First-principles data

* amorphous In-Ga-O with In:Ga = 1:2, Ga atom (bonded to 5 O; 3.36 Å from the defect) at an O vacancy (charge +2; the missing O was bonded to 2 In and 1 Ga; nearest metals Ga at 2.0 Å, In at 2.1 Å, In at 2.5 Å, In at 3.0 Å and In at 3.2 Å): r²SCAN (remark: not checked against measurements; a learned potential made the glass; without the cell's charged background, about 0.2 eV higher per unit of positive charge; with the core hole its sign may differ) initial-state Ga 1s core-level binding energy shift relative to the Ga average in the defect-free film 0.41 eV, initial-state chemical shift of the Ga 1s XPS binding energy from the same atom's defect-free value 0.40 eV
* amorphous In-Ga oxide (In:Ga = 1:5), Ga atom (with a share of the trapped electrons; neighbours O at 1.85, 1.89 and 1.91 Å; nearest metal Ga at 2.39 Å; 1.63 Å from the defect) at an O vacancy holding one H (charge -1; as H on metal; the missing O was bonded to 1 In and 2 Ga; nearest metals Ga at 1.4 Å, Ga at 1.6 Å, In at 2.4 Å, Ga at 2.9 Å and Ga at 3.4 Å): r²SCAN (remark: not checked against measurements; a learned potential made the glass; metals trap two of the electrons, and in HSE06 such forms are almost never as stable as charge +1; without the cell's charged background, about 0.2 eV higher per unit of positive charge; with the core hole its sign may differ) initial-state Ga 1s core-level binding energy shift relative to the Ga average in the defect-free film -0.23 eV, initial-state chemical shift of the Ga 1s XPS binding energy from the same atom's defect-free value -0.12 eV
* amorphous Ga-Zn-O with Ga:Zn = 1:2, Ga atom (bonded to 6 O; 3.46 Å from the defect) at an O vacancy holding one H (charge -1; as H on metal; the missing O was bonded to 2 Ga and 1 Zn; nearest metals Zn at 1.8 Å, Ga at 1.9 Å, Ga at 2.1 Å, Zn at 2.7 Å and Ga at 3.4 Å): r²SCAN (remark: not checked against measurements; a learned potential made the glass; metals trap two of the electrons, and in HSE06 such forms are almost never as stable as charge +1; without the cell's charged background, about 0.2 eV higher per unit of positive charge; with the core hole its sign may differ) initial-state Ga 1s core-level binding energy shift relative to the Ga average in the defect-free film -0.03 eV, initial-state chemical shift of the Ga 1s XPS binding energy from the same atom's defect-free value 0.02 eV
* amorphous Ga-Zn oxide (Ga:Zn = 5:1), Ga atom (bonded to 5 O; to 4 O without the defect; 3.70 Å from the defect) at an O vacancy (charge +2; the missing O was bonded to 2 Ga and 1 Zn; nearest metals Zn at 2.2 Å, Ga at 2.4 Å, Ga at 2.9 Å, Zn at 3.3 Å and Ga at 3.3 Å): r²SCAN (remark: not checked against measurements; a learned potential made the glass; includes a lasting rearrangement of the glass; without the cell's charged background, about 0.2 eV higher per unit of positive charge; with the core hole its sign may differ) initial-state Ga 1s core-level binding energy shift relative to the Ga average in the defect-free film -0.30 eV, initial-state chemical shift of the Ga 1s XPS binding energy from the same atom's defect-free value 0.03 eV
* amorphous Ga-Zn-O with Ga:Zn = 1:1, Ga atom (with a share of the trapped electrons; neighbours O at 1.87, 1.89 and 1.90 Å; nearest metal Ga at 2.54 Å; 1.51 Å from the defect) at an O vacancy (charge 0; the missing O was bonded to 3 Ga; nearest metals Ga at 1.5 Å, Ga at 1.9 Å, Ga at 2.1 Å, Zn at 3.2 Å and Zn at 3.6 Å): r²SCAN (remark: not checked against measurements; a learned potential made the glass; includes a lasting rearrangement of the glass; with the core hole its sign may differ) initial-state Ga 1s core-level binding energy shift relative to the Ga average in the defect-free film -0.12 eV, initial-state chemical shift of the Ga 1s XPS binding energy from the same atom's defect-free value -0.20 eV
* amorphous InGaZnO4 (cooled at 270 K/ps), Ga atom (bonded to 4 O; 3.39 Å from the defect) at two interstitial H from a split H2 (charge 0; as one H on metal and a hydroxyl; the metals nearest to either H are Zn at 1.7 Å, In at 2.1 Å, Zn at 2.5 Å, Zn at 2.5 Å and In at 2.7 Å): r²SCAN (remark: not checked against measurements; a learned potential made the glass; with the core hole its sign may differ) initial-state Ga 1s core-level binding energy shift relative to the Ga average in the defect-free film -0.21 eV, initial-state chemical shift of the Ga 1s XPS binding energy from the same atom's defect-free value -0.14 eV
* amorphous-phase Ga2O3, Ga atom (bonded to 4 O; 2.74 Å from the defect) at an O vacancy (charge 0; the missing O was bonded to 3 Ga; nearest metals Ga at 1.6 Å, Ga at 1.6 Å, Ga at 2.7 Å, Ga at 3.1 Å and Ga at 3.6 Å): r²SCAN (remark: not checked against measurements; a learned potential made the glass; with the core hole its sign may differ) initial-state Ga 1s core-level binding energy shift relative to the Ga average in the defect-free film 0.51 eV, initial-state chemical shift of the Ga 1s XPS binding energy from the same atom's defect-free value 0.21 eV
* amorphous 1:2:1 indium-gallium-zinc oxide, Ga atom (bonded to 5 O; to 4 O without the defect; 3.84 Å from the defect) at an O vacancy with one H 3.5 Å away (charge -1; as H on metal; the missing O was bonded to 1 In and 2 Ga; the metals nearest to the vacant site are In at 1.5 Å, Ga at 1.7 Å, In at 2.6 Å, Ga at 2.9 Å and Ga at 3.2 Å): r²SCAN (remark: not checked against measurements; a learned potential made the glass; metals trap two of the electrons, and in HSE06 such forms are almost never as stable as charge +1; without the cell's charged background, about 0.2 eV higher per unit of positive charge; with the core hole its sign may differ) initial-state Ga 1s core-level binding energy shift relative to the Ga average in the defect-free film -0.56 eV, initial-state chemical shift of the Ga 1s XPS binding energy from the same atom's defect-free value -0.34 eV
* amorphous Ga-Zn-O with Ga:Zn = 1:5, Ga atom (neighbours O at 1.84, 1.84 and 1.86 Å; H at 1.58 Å; nearest metal Zn at 2.84 Å; 1.58 Å from the defect) at an O vacancy holding two H (charge 0; as two H on metals; the missing O was bonded to 1 Ga and 3 Zn; nearest metals Zn at 1.6 Å, Ga at 2.0 Å, Zn at 2.2 Å, Zn at 2.3 Å and Ga at 3.3 Å): r²SCAN (remark: not checked against measurements; a learned potential made the glass; with the core hole its sign may differ) initial-state Ga 1s core-level binding energy shift relative to the Ga average in the defect-free film 0.31 eV, initial-state chemical shift of the Ga 1s XPS binding energy from the same atom's defect-free value 0.08 eV
* amorphous Ga-Zn-O with Ga:Zn = 2:1, Ga atom (bonded to 4 O; 2.33 Å from the defect) at interstitial H (charge -1; as a hydroxyl; nearest metals Ga at 2.3 Å, Zn at 2.4 Å, Ga at 2.5 Å, Ga at 2.5 Å and Zn at 2.7 Å): r²SCAN (remark: not checked against measurements; a learned potential made the glass; metals trap two of the electrons; includes a lasting rearrangement of the glass; without the cell's charged background, about 0.2 eV higher per unit of positive charge; with the core hole its sign may differ) initial-state Ga 1s core-level binding energy shift relative to the Ga average in the defect-free film 0.24 eV, initial-state chemical shift of the Ga 1s XPS binding energy from the same atom's defect-free value 0.74 eV
* amorphous 2:3:1 indium-gallium-zinc oxide, Ga atom (bonded to 4 O; 3.54 Å from the defect) at an O vacancy (charge +2; the missing O was bonded to 2 Ga and 1 Zn; nearest metals Ga at 2.0 Å, Zn at 2.1 Å, Zn at 2.7 Å, Ga at 3.2 Å and Ga at 3.2 Å): r²SCAN (remark: not checked against measurements; a learned potential made the glass; includes a lasting rearrangement of the glass; without the cell's charged background, about 0.2 eV higher per unit of positive charge; with the core hole its sign may differ) initial-state Ga 1s core-level binding energy shift relative to the Ga average in the defect-free film 0.41 eV, initial-state chemical shift of the Ga 1s XPS binding energy from the same atom's defect-free value -0.12 eV
* amorphous 3:1:2 indium-gallium-zinc oxide, Ga atom (bonded to 4 O; 3.81 Å from the defect) at interstitial H (charge +1; as a hydroxyl; nearest metals Zn at 2.3 Å, Zn at 2.5 Å, Zn at 2.8 Å, Ga at 3.1 Å and Zn at 3.1 Å): r²SCAN (remark: not checked against measurements; a learned potential made the glass; without the cell's charged background, about 0.2 eV higher per unit of positive charge; with the core hole its sign may differ) initial-state Ga 1s core-level binding energy shift relative to the Ga average in the defect-free film -0.07 eV, initial-state chemical shift of the Ga 1s XPS binding energy from the same atom's defect-free value -0.06 eV
* amorphous 1:4:1 indium-gallium-zinc oxide, Ga atom (bonded to 5 O; 3.14 Å from the defect) at interstitial H (charge -1; as H on metal; nearest metals Zn at 1.8 Å, In at 1.9 Å, Ga at 2.9 Å, Zn at 2.9 Å and In at 3.1 Å): r²SCAN (remark: not checked against measurements; a learned potential made the glass; usually not the lowest form at this charge; without the cell's charged background, about 0.2 eV higher per unit of positive charge; with the core hole its sign may differ) initial-state Ga 1s core-level binding energy shift relative to the Ga average in the defect-free film -0.16 eV, initial-state chemical shift of the Ga 1s XPS binding energy from the same atom's defect-free value -0.10 eV
* amorphous In-Ga oxide (In:Ga = 2:1), Ga atom (bonded to 4 O; 3.48 Å from the defect) at interstitial H (charge -1; as H on metal; nearest metals Ga at 1.6 Å, In at 2.5 Å, In at 2.8 Å, In at 3.0 Å and Ga at 3.2 Å): r²SCAN (remark: not checked against measurements; a learned potential made the glass; usually not the lowest form at this charge; without the cell's charged background, about 0.2 eV higher per unit of positive charge; with the core hole its sign may differ) initial-state Ga 1s core-level binding energy shift relative to the Ga average in the defect-free film 0.17 eV, initial-state chemical shift of the Ga 1s XPS binding energy from the same atom's defect-free value -0.22 eV
* amorphous 5:1:3 indium-gallium-zinc oxide, Ga atom (bonded to 4 O; 3.85 Å from the defect) at an O vacancy holding one H (charge +1; as H on metal; the missing O was bonded to 4 In; nearest metals In at 2.0 Å, In at 2.0 Å, In at 2.3 Å, In at 3.6 Å and In at 3.6 Å): r²SCAN (remark: not checked against measurements; a learned potential made the glass; without the cell's charged background, about 0.2 eV higher per unit of positive charge; with the core hole its sign may differ) initial-state Ga 1s core-level binding energy shift relative to the Ga average in the defect-free film 0.13 eV, initial-state chemical shift of the Ga 1s XPS binding energy from the same atom's defect-free value -0.02 eV
* amorphous 3:2:1 indium-gallium-zinc oxide, Ga atom (bonded to 4 O; 3.36 Å from the defect) at an O vacancy with one H 2.8 Å away (charge -1; as H on metal; the missing O was bonded to 4 In; the metals nearest to the vacant site are In at 1.7 Å, In at 2.0 Å, In at 2.2 Å, In at 2.4 Å and Ga at 3.4 Å): r²SCAN (remark: not checked against measurements; a learned potential made the glass; it may ionize in a larger cell; metals trap two of the electrons, and in HSE06 such forms are almost never as stable as charge +1; without the cell's charged background, about 0.2 eV higher per unit of positive charge; with the core hole its sign may differ) initial-state Ga 1s core-level binding energy shift relative to the Ga average in the defect-free film -0.10 eV, initial-state chemical shift of the Ga 1s XPS binding energy from the same atom's defect-free value -0.25 eV
* amorphous In-Ga-Zn oxide (In:Ga:Zn = 2:1:2), Ga atom (bonded to 5 O; to 4 O without the defect; 3.36 Å from the defect) at interstitial H (charge -1; as H on metal; nearest metals Ga at 1.7 Å, In at 1.8 Å, Zn at 3.0 Å, In at 3.0 Å and Zn at 3.1 Å): r²SCAN (remark: not checked against measurements; a learned potential made the glass; usually not the lowest form at this charge; includes a lasting rearrangement of the glass; without the cell's charged background, about 0.2 eV higher per unit of positive charge; with the core hole its sign may differ) initial-state Ga 1s core-level binding energy shift relative to the Ga average in the defect-free film -0.01 eV, initial-state chemical shift of the Ga 1s XPS binding energy from the same atom's defect-free value -0.47 eV